[HSE06@PBE] (10-10) 4H-SiC surface (P63mc), 8.0 Å layer with hydrogen surface passivation: VBM depth below vacuum = 5.65 eV
[DFT (r2SCAN)] (11-20) 2H-Ge surface, 10.0 Å layer with hydrogen surface passivation: VBM depth below vacuum = 4.64 eV